DFT results

formula  case  theory  remark  result
zero-bias junction of w-Al0.67Sc0.33N(0001) with Ti-terminated TiN(111) on both sides  6-cation-layer film, minority cations ordered in zigzag chains, NaCl-type TiN electrodes strained to the film's lattice, monodomain, sharp interfaces  LDA on r2SCAN+rVV10 geometries  the same calculation in r2SCAN+rVV10 missed its lab check; the electrode is strained by up to 5.6%; the film is so thin that its interfaces distort its middle; a band edge may be pinned at the Fermi level; includes any change in the interface's bonding  Φn(P away from electrode) − Φn(P toward electrode) -1.24 eV
zero-bias junction of w-Al0.67Sc0.33N(0001) with Al-terminated IrAl(001) on both sides  8-cation-layer monodomain film, minority cations ordered in zigzag chains, sharp interfaces, CsCl-structure IrAl electrodes strained to the film lattice  r2SCAN+rVV10  this method missed its lab check; the electrode is strained by up to 5.7%; includes any change in the interface's bonding  Φn(P away from electrode) − Φn(P toward electrode) -1.24 eV; electron barrier for polarization away from the electrode minus that for polarization toward it, with the difference scaled to a thick film -1.13 eV; effective screening length λ_eff -0.047 Å